Computed values

Formula; System; Functional; Remark; Result
a-In–Ga–Zn–O with cation ratio In:Ga:Zn = 1:1:2; "O atom (bonded to 2 Ga and 1 Zn; 2.60 Å from the defect) at an O vacancy holding one H (charge +1; as H on metal; the missing O was bonded to 2 Ga and 1 Zn; nearest metals Ga at 1.8 Å, Ga at 2.1 Å, Ga at 3.2 Å, Zn at 3.4 Å and Zn at 3.4 Å)"; LAK on r²SCAN geometries; "such values missed their lab check; a learned potential made the glass; includes a lasting rearrangement of the glass"; C_Q(¹⁷O) 4.69 MHz
amorphous InGaZnO4 cooled from the melt at 3 K/ps; O atom (bonded to 1 Ga and 3 Zn at 1.85 to 2.27 Å), sample 7, generated by quenching, no defect introduced; LAK on r²SCAN geometries; "such values missed their lab check; a learned potential made the glass"; C_Q(¹⁷O) 1.74 MHz
a-InZnO (In:Zn = 1:2); "O atom (bonded to 1 In and 3 Zn; 3.70 Å from the defect) at interstitial H (charge +1; as a hydroxyl; nearest metals Zn at 2.4 Å, Zn at 2.6 Å, Zn at 2.6 Å, In at 2.7 Å and In at 2.8 Å)"; r2SCAN; "such values missed their lab check; a learned potential made the glass"; "C_Q(¹⁷O) 3.23 MHz; EFG asymmetry parameter η 0.41"
amorphous form of Ga2O3; O atom (bonded to 3 Ga at 1.86 to 1.94 Å) (the 2nd highest in coupling of 3 such), sample 2, generated by quenching, no defect introduced; r²SCAN with semicore states; "such values missed their lab check; a learned potential made the glass"; C_Q(¹⁷O) 5.77 MHz
a-InGaO (In:Ga = 3:1); "O atom (bonded to 4 In; 3.85 Å from the defect) at interstitial H (charge -1; as H on metal; nearest metals In at 1.8 Å, In at 2.0 Å, Ga at 2.8 Å, In at 3.0 Å and Ga at 3.7 Å)"; HSE06 on r²SCAN geometries; "such values missed their lab check; a learned potential made the glass; usually not the lowest form at this charge"; C_Q(¹⁷O) 2.56 MHz
a-In–Ga–Zn–O with cation ratio In:Ga:Zn = 3:1:1; "O atom (bonded to 2 In, 1 Ga and 1 Zn; 3.27 Å from the defect) at interstitial H (charge +1; as a hydroxyl; nearest metals Ga at 2.6 Å, In at 2.6 Å, In at 2.6 Å, In at 3.0 Å and Zn at 3.2 Å)"; r2SCAN; "such values missed their lab check; a learned potential made the glass"; "C_Q(¹⁷O) -2.19 MHz; EFG asymmetry parameter η 0.71"
amorphous In-Ga-Zn oxide (In:Ga:Zn = 1:3:6); "O atom (neighbours Zn at 1.93 Å (which has 4 O), Zn at 1.95 Å (4 O), Zn at 2.01 Å (5 O), In at 2.45 Å (4 O); 3.71 Å from the defect) at an O vacancy holding one H (charge -1; as H on metal; the missing O was bonded to 1 In, 1 Ga and 2 Zn; nearest metals Ga at 1.9 Å, Zn at 2.0 Å, Zn at 2.3 Å, In at 2.9 Å and Zn at 3.5 Å)"; HSE06 on r²SCAN geometries; "such values missed their lab check; a learned potential made the glass; it may ionize in a larger cell; metals trap two of the electrons, and in HSE06 such forms are almost never as stable as charge +1"; "C_Q(¹⁷O) -2.93 MHz; EFG asymmetry parameter η 0.54"
a-In–Ga–Zn–O with cation ratio In:Ga:Zn = 3:2:1; "O atom (bonded to 1 In, 2 Ga and 1 Zn; 2.89 Å from the defect) at an O vacancy holding one H (charge -1; as H on metal; the missing O was bonded to 2 In and 2 Ga; nearest metals In at 2.0 Å, In at 2.3 Å, Ga at 2.3 Å, Ga at 2.3 Å and In at 2.9 Å)"; LAK on r²SCAN geometries; "such values missed their lab check; a learned potential made the glass; it may ionize in a larger cell; metals trap two of the electrons, and in HSE06 such forms are almost never as stable as charge +1"; C_Q(¹⁷O) 2.92 MHz
a-InZnO (In:Zn = 1:5); "O atom (bonded to 1 In and 3 Zn; 2.51 Å from the defect) at interstitial H (charge -1; as H on metal; nearest metals Zn at 1.7 Å, Zn at 1.9 Å, In at 2.5 Å, Zn at 2.6 Å and Zn at 2.7 Å)"; HSE06 on r²SCAN geometries; "such values missed their lab check; a learned potential made the glass; usually not the lowest form at this charge"; C_Q(¹⁷O) -2.66 MHz
a-InGaO (In:Ga = 2:1); "O atom (bonded to 3 In; 3.73 Å from the defect) at an O vacancy holding two H (charge 0; as two H on metals; the missing O was bonded to 3 In and 1 Ga; nearest metals Ga at 1.9 Å, In at 2.2 Å, In at 2.3 Å, In at 2.5 Å and In at 3.4 Å)"; r2SCAN; "such values missed their lab check; a learned potential made the glass"; "C_Q(¹⁷O) -3.10 MHz; EFG asymmetry parameter η 0.67"
amorphous In-Ga-Zn oxide (In:Ga:Zn = 3:1:2); "O atom (bonded to 1 In, 1 Ga and 2 Zn; 3.72 Å from the defect) at interstitial H (charge -1; as a hydroxyl; nearest metals Ga at 2.5 Å, In at 2.8 Å, Zn at 2.8 Å, Zn at 3.2 Å and Ga at 3.3 Å)"; r2SCAN; "such values missed their lab check; a learned potential made the glass; it may ionize in a larger cell; metals trap two of the electrons, and in HSE06 such forms are almost never as stable as charge +1; the sign means little, as η is near 1"; "C_Q(¹⁷O) 1.84 MHz; EFG asymmetry parameter η 0.94"
amorphous Ga-Zn oxide (Ga:Zn = 5:1); "O atom (bonded to 2 Ga and 1 Zn; 3.87 Å from the defect) at interstitial H (charge -1; as a hydroxyl; nearest metals Ga at 2.3 Å, Zn at 2.8 Å, Ga at 3.0 Å, Ga at 3.1 Å and Ga at 3.1 Å)"; HSE06 on r²SCAN geometries; "such values missed their lab check; a learned potential made the glass; metals trap two of the electrons, and in HSE06 such forms are almost never as stable as charge +1"; C_Q(¹⁷O) 6.00 MHz
a-In–Ga–Zn–O with cation ratio In:Ga:Zn = 10:1:1; "O atom (bonded to 4 In; 3.97 Å from the defect) at interstitial H (charge -1; as a hydroxyl; nearest metals In at 2.4 Å, In at 2.5 Å, In at 2.5 Å, In at 2.6 Å and In at 3.1 Å)"; r2SCAN; "such values missed their lab check; a learned potential made the glass; it may ionize in a larger cell; metals trap two of the electrons, and in HSE06 such forms are almost never as stable as charge +1; includes a lasting rearrangement of the glass"; "C_Q(¹⁷O) 3.71 MHz; EFG asymmetry parameter η 0.11"
a-InZnO (In:Zn = 1:3); "O atom (bonded to 1 In and 2 Zn; to 1 In and 3 Zn without the defect; 2.95 Å from the defect) at an O vacancy holding one H (charge -1; as H on metal; the missing O was bonded to 1 In and 3 Zn; nearest metals Zn at 1.5 Å, Zn at 2.0 Å, Zn at 2.1 Å, In at 2.1 Å and In at 3.5 Å)"; HSE06 on r²SCAN geometries; "such values missed their lab check; a learned potential made the glass; it may ionize in a larger cell; metals trap two of the electrons, and in HSE06 such forms are almost never as stable as charge +1"; C_Q(¹⁷O) -3.14 MHz
a-In–Ga–Zn–O with cation ratio In:Ga:Zn = 4:1:1; "O atom (bonded to 2 In and 2 Zn; 2.99 Å from the defect) at interstitial H (charge -1; as H on metal; nearest metals In at 1.8 Å, In at 2.1 Å, Zn at 2.2 Å, Zn at 2.8 Å and Ga at 3.0 Å)"; HSE06 on r²SCAN geometries; "such values missed their lab check; a learned potential made the glass; the structure isn't a minimum in HSE06; usually not the lowest form at this charge"; C_Q(¹⁷O) -2.37 MHz
a-In–Ga–Zn–O with cation ratio In:Ga:Zn = 1:4:1; "O atom (bonded to 1 In and 3 Ga; to 1 In and 2 Ga without the defect; 2.84 Å from the defect) at interstitial H (charge -1; as H on metal; nearest metals Ga at 1.6 Å, Ga at 1.7 Å, Ga at 2.9 Å, Ga at 3.1 Å and Ga at 3.2 Å)"; LAK on r²SCAN geometries; "such values missed their lab check; a learned potential made the glass; usually not the lowest form at this charge"; C_Q(¹⁷O) 2.12 MHz
amorphous In-Ga-Zn oxide (In:Ga:Zn = 2:1:1); O atom (bonded to 2 In and 2 Zn at 2.04 to 2.21 Å), defect-free, quenched sample 6; r²SCAN with semicore states; "such values missed their lab check; a learned potential made the glass; the sign means little, as η is near 1"; C_Q(¹⁷O) 1.18 MHz
a-InGaO (In:Ga = 1:1); "O atom (bonded to 3 In and 1 Ga; 3.66 Å from the defect) at an O vacancy (charge +2; the missing O was bonded to 3 In; nearest metals In at 1.9 Å, In at 2.3 Å, In at 2.4 Å, In at 3.1 Å and Ga at 3.2 Å)"; r2SCAN; "such values missed their lab check; a learned potential made the glass"; "C_Q(¹⁷O) 3.31 MHz; EFG asymmetry parameter η 0.37"
amorphous In-Zn oxide (In:Zn = 1:1); "O atom (neighbours Zn at 2.06 Å (which has 4 O), In at 2.11 Å (5 O), In at 2.13 Å (5 O), In at 2.15 Å (6 O); 2.65 Å from the defect) at an O vacancy holding one H (charge +1; as H on metal; the missing O was bonded to 3 In and 1 Zn; nearest metals Zn at 2.0 Å, In at 2.2 Å, In at 2.2 Å, In at 2.7 Å and Zn at 3.3 Å)"; LAK on r²SCAN geometries; "such values missed their lab check; a learned potential made the glass; the sign means little, as η is near 1"; "C_Q(¹⁷O) 2.47 MHz; EFG asymmetry parameter η 0.99"
a-In–Ga–Zn–O with cation ratio In:Ga:Zn = 4:2:3; "O atom (bonded to 2 In and 2 Zn; 3.03 Å from the defect) at an O vacancy holding one H (charge +1; as H on metal; the missing O was bonded to 1 In, 1 Ga and 2 Zn; nearest metals Zn at 1.9 Å, Zn at 2.0 Å, Ga at 2.9 Å, Ga at 3.0 Å and In at 3.7 Å)"; HSE06 on r²SCAN geometries; "such values missed their lab check; a learned potential made the glass; includes a lasting rearrangement of the glass"; C_Q(¹⁷O) 2.84 MHz
amorphous In-Ga-Zn oxide (In:Ga:Zn = 2:2:1); "O atom (bonded to 1 In, 2 Ga and 1 Zn; 3.34 Å from the defect) at interstitial H (charge -1; as a hydroxyl; nearest metals Ga at 2.4 Å, In at 2.4 Å, Zn at 2.5 Å, Zn at 2.7 Å and In at 3.1 Å)"; LAK on r²SCAN geometries; "such values missed their lab check; a learned potential made the glass; metals trap two of the electrons, and in HSE06 such forms are almost never as stable as charge +1; includes a lasting rearrangement of the glass"; C_Q(¹⁷O) -2.51 MHz
a-In–Ga–Zn–O with cation ratio In:Ga:Zn = 1:3:2; O atom (bonded to 2 In and 1 Ga at 1.86 to 2.27 Å), sample 5, generated by quenching, no defect introduced; HSE06 on r²SCAN geometries; "such values missed their lab check; a learned potential made the glass"; C_Q(¹⁷O) 4.77 MHz
a-In–Ga–Zn–O with cation ratio In:Ga:Zn = 5:1:6; "O atom (bonded to 2 In and 2 Zn; 2.97 Å from the defect) at interstitial H (charge -1; as H on metal; nearest metals In at 1.9 Å, In at 1.9 Å, In at 2.8 Å, Zn at 3.0 Å and Zn at 3.2 Å)"; HSE06 on r²SCAN geometries; "such values missed their lab check; a learned potential made the glass; usually not the lowest form at this charge"; C_Q(¹⁷O) 4.27 MHz
amorphous In2O3; "O atom (bonded to 4 In; 3.08 Å from the defect) at interstitial H (charge -1; as H on metal; nearest metals In at 1.8 Å, In at 2.2 Å, In at 2.8 Å, In at 3.4 Å and In at 3.5 Å)"; r2SCAN; "such values missed their lab check; a learned potential made the glass; usually not the lowest form at this charge"; "C_Q(¹⁷O) 1.51 MHz; EFG asymmetry parameter η 0.64"